{"compound": "amorphous SiO₂ film surface with an areal OH density of 4.1/nm²", "system": "reaction O-[C5H13O2Si]* + RuCp2 → O-Ru(C5H5)* + [C5H13O2Si]C5H5 (RuCp2 = bis(cyclopentadienyl)ruthenium) at a full inhibitor layer of trimethoxy(propyl)silane (bound by Si(nPr)(OMe)3 + H* → SiC5H13O2* + CH4O; 2.8 per nm²), less one molecule per cell,, supercell area 1.45 nm², p_gas = 10 Pa", "method": "transition-state theory on ωB97M-V//r2SCAN+rVV10", "remark": "not checked against measurements; a higher saddle may lie on the way; from a constrained structure, not a true saddle; one patch of a glass that a learned potential made; the separated products may be too high; the slab has a lower form; with estimated vibrations", "log10 of the net rate per site in s⁻¹, ignoring competing reactions (150 °C)": -38.2, "log10 of the net rate per site in s⁻¹, ignoring competing reactions (250 °C)": -31.0, "log10 of the net rate per site in s⁻¹, ignoring competing reactions (350 °C)": -26.2}
{"compound": "Ru (0001), bare", "system": "reaction Ru(EtCp)2 → C14H17Ru* + H* (by C-H scission; Ru(EtCp)2 = bis(ethylcyclopentadienyl)ruthenium) at a full inhibitor layer of 2,2,6,6-tetramethyl-3,5-heptanedione (enol) (bound by Hthd → C11H19O2* + ½ H2; 1.9 per nm²), supercell area 1.57 nm², p_gas = 10 Pa", "method": "transition-state theory on r2SCAN+rVV10", "remark": "not checked against measurements; an unconfirmed saddle; assumes that the H is carried off; with estimated vibrations", "log10 of the net rate per site in s⁻¹, ignoring competing reactions (150 °C)": -10.0, "log10 of the net rate per site in s⁻¹, ignoring competing reactions (250 °C)": -8.4, "log10 of the net rate per site in s⁻¹, ignoring competing reactions (350 °C)": -7.3}
{"compound": "Cu (111), bare", "system": "reaction Ru(EtCp)2 → C14H17Ru* + H* (by C-H scission; Ru(EtCp)2 = bis(ethylcyclopentadienyl)ruthenium) at a full inhibitor layer of pyrrole (bound by pyrrole → C4H4N* + ½ H2; 4.0 per nm²), less one molecule per cell,, supercell area 1.48 nm², p_gas = 10 Pa", "method": "transition-state theory on optB88-vdW//r2SCAN+rVV10", "remark": "not checked against measurements; assumes that the H is carried off; with estimated vibrations", "log10 of the net rate per site in s⁻¹, ignoring competing reactions (150 °C)": -6.7, "log10 of the net rate per site in s⁻¹, ignoring competing reactions (250 °C)": -5.4, "log10 of the net rate per site in s⁻¹, ignoring competing reactions (350 °C)": -4.6}
{"compound": "amorphous Al₂O₃ film surface with an areal OH density of 7.2/nm²", "system": "reaction Mo(CO)6 → Mo(CO)5* + CO at a full inhibitor layer of (dimethylamino)dimethyl(octyl)silane (bound by SiMe2(nOct)(NMe2) + H* → SiC10H23* + C2H7N; 2.7 per nm²), supercell area 1.11 nm², p_gas = 10 Pa", "method": "transition-state theory on optB88-vdW//r2SCAN+rVV10", "remark": "not checked against measurements; from a constrained structure, not a true saddle; one patch of a glass that a learned potential made; the final products' energy is unknown; the slab has a lower form; with estimated vibrations", "log10 of the net rate per site in s⁻¹, ignoring competing reactions (150 °C)": -68.3, "log10 of the net rate per site in s⁻¹, ignoring competing reactions (250 °C)": -55.3, "log10 of the net rate per site in s⁻¹, ignoring competing reactions (350 °C)": -46.4}
{"compound": "H/Si(100)-(2×1) at one H per dimer atom", "system": "reaction Si-H* + Si3H8 → Si-SiH3* + SiH3(SiH3), supercell area 1.18 nm², p_gas = 10 Pa", "method": "transition-state theory on ωB97M-V//r2SCAN+rVV10", "remark": "r2SCAN+rVV10 missed its lab check on sticking probabilities", "log10 of the net rate per site in s⁻¹, ignoring competing reactions (150 °C)": -24.8, "log10 of the net rate per site in s⁻¹, ignoring competing reactions (250 °C)": -20.1, "log10 of the net rate per site in s⁻¹, ignoring competing reactions (350 °C)": -16.9, "log10 of the net rate per site in s⁻¹, ignoring competing reactions (450 °C)": -14.5}
{"compound": "amorphous Si3N4 with 4.3 NH2 and 4.3 NH per nm², carrying the product of Ru(tmm)(CO)3 → Ru(tmm)(CO)2* + CO", "system": "reaction Ru(tmm)(CO)2* + H2 → RuH(CO)2(tmm·H)* (and then RuC6H8O2 leaves to the gas), supercell area 1.16 nm², p_gas = 10 Pa", "method": "transition-state theory on HSE06-D3(BJ)//r2SCAN+rVV10", "remark": "not checked against measurements; an upper limit; its edge-sharing tetrahedra may be unusually reactive; one patch of a glass that a learned potential made; the slab has a lower form", "log10 of the net rate per site in s⁻¹, ignoring competing reactions (150 °C)": -8.2, "log10 of the net rate per site in s⁻¹, ignoring competing reactions (250 °C)": -5.9, "log10 of the net rate per site in s⁻¹, ignoring competing reactions (350 °C)": -4.3, "log10 of the net rate per site in s⁻¹, ignoring competing reactions (450 °C)": -3.1}
{"compound": "clean TiN(100)", "system": "reaction [C2H2N3]* + Ru(tmm)(CO)3 → [C2H2N3]Ru(tmm)(CO)2* + CO (Ru(tmm)(CO)3 = tricarbonyl(trimethylenemethane)ruthenium) at a full inhibitor layer of 1,2,4-triazole (bound by triazole → C2H2N3* + ½ H2; 5.6 per nm²), supercell area 1.78 nm², p_gas = 10 Pa", "method": "transition-state theory on rev-vdW-DF2//r2SCAN+rVV10", "remark": "not checked against measurements; its electronic state is in doubt; with estimated vibrations", "log10 of the net rate per site in s⁻¹, ignoring competing reactions (150 °C)": -10.7, "log10 of the net rate per site in s⁻¹, ignoring competing reactions (250 °C)": -9.1, "log10 of the net rate per site in s⁻¹, ignoring competing reactions (350 °C)": -8.0}
{"compound": "amorphous HfO₂ film surface with an areal OH density of 6.7/nm²", "system": "reaction O-H* + Hf(OtBu)4 → O-Hf(OtBu)3* + tBuOH (Hf(OtBu)4 = tetrakis(tert-butoxo)hafnium) at a full inhibitor layer of butylphosphonic acid (bound by BuPO3H2 + OH* → PC4H10O3* + H2O; 3.3 per nm²), less one molecule per cell,, supercell area 1.19 nm², p_gas = 10 Pa", "method": "transition-state theory on r2SCAN+rVV10", "remark": "not checked against measurements; a surface atom is drawn up, over an unknown barrier; an unconfirmed saddle; crowded by its periodic images; one patch of a glass that a learned potential made; the separated products may be too high; with estimated vibrations", "log10 of the net rate per site in s⁻¹, ignoring competing reactions (150 °C)": -3.1, "log10 of the net rate per site in s⁻¹, ignoring competing reactions (250 °C)": -2.8, "log10 of the net rate per site in s⁻¹, ignoring competing reactions (350 °C)": -2.8}
{"compound": "amorphous TiO2 with 4.1 OH per nm²", "system": "reaction O-H* + TiCl4 → O-TiCl3* + HCl at a full inhibitor layer of bis(dimethylamino)dimethylsilane (bound by SiMe2(NMe2)2 + H* → SiC4H12N* + C2H7N; 2.0 per nm²), less one molecule per cell,, 1.46 nm² cell, gas at 10 Pa", "method": "transition-state theory on HSE06-D3(BJ)//r2SCAN+rVV10", "remark": "not checked against measurements; one patch of a glass that a learned potential made; with estimated vibrations", "log10 of the net rate per site in s⁻¹, ignoring competing reactions (150 °C)": 4.3, "log10 of the net rate per site in s⁻¹, ignoring competing reactions (250 °C)": 4.2, "log10 of the net rate per site in s⁻¹, ignoring competing reactions (350 °C)": 4.2}
{"compound": "W (110), bare", "system": "reaction [S]* + HfCp(NMe2)3 → NMe2* + [S]Hf(C5H5)(NMe2)2* (HfCp(NMe2)3 = (cyclopentadienyl)tris(dimethylamido)hafnium) at a full inhibitor layer of butanethiol (bound by BuSH → C4H9* + S* + ½ H2; 2.7 per nm²), supercell area 1.48 nm², p_gas = 10 Pa", "method": "transition-state theory on optB88-vdW//r2SCAN+rVV10", "remark": "not checked against measurements; from a constrained structure, not a true saddle; the product can fall back, so it assumes a further step that takes 1 s; with estimated vibrations", "log10 of the net rate per site in s⁻¹, ignoring competing reactions (150 °C)": -20.3, "log10 of the net rate per site in s⁻¹, ignoring competing reactions (250 °C)": -20.3, "log10 of the net rate per site in s⁻¹, ignoring competing reactions (350 °C)": -20.2}
{"compound": "amorphous Si₂N₂O surface terminated with 1.7 NH₂, 3.4 OH and 3.4 NH groups per nm²", "system": "reaction O-H* + SnCl4 → O-SnCl3* + HCl, supercell area 1.18 nm², p_gas = 10 Pa", "method": "transition-state theory on rev-vdW-DF2//r2SCAN+rVV10", "remark": "this method missed its lab check on sticking probabilities; its edge-sharing tetrahedra may be unusually reactive; one patch of a glass that a learned potential made; the slab has a lower form; with estimated vibrations", "log10 of the net rate per site in s⁻¹, ignoring competing reactions (150 °C)": 1.0, "log10 of the net rate per site in s⁻¹, ignoring competing reactions (250 °C)": 0.4, "log10 of the net rate per site in s⁻¹, ignoring competing reactions (350 °C)": 0.1, "log10 of the net rate per site in s⁻¹, ignoring competing reactions (450 °C)": -0.2}
{"compound": "Cu₂O(100) with 5.6 bridging OH/nm² (model of native copper oxide)", "system": "reaction CoCp2 → C10H9Co* + H* (by C-H scission; CoCp2 = bis(cyclopentadienyl)cobalt), supercell area 1.43 nm², p_gas = 10 Pa", "method": "transition-state theory on rev-vdW-DF2//r2SCAN+rVV10", "remark": "this method missed its lab check on sticking probabilities; a by-product's leaving isn't counted; a higher saddle may lie on the way; the product can fall back, so it assumes a further step that takes 1 s; with estimated vibrations", "log10 of the net rate per site in s⁻¹, ignoring competing reactions (150 °C)": -8.2, "log10 of the net rate per site in s⁻¹, ignoring competing reactions (250 °C)": -7.8, "log10 of the net rate per site in s⁻¹, ignoring competing reactions (350 °C)": -8.7, "log10 of the net rate per site in s⁻¹, ignoring competing reactions (450 °C)": -9.4}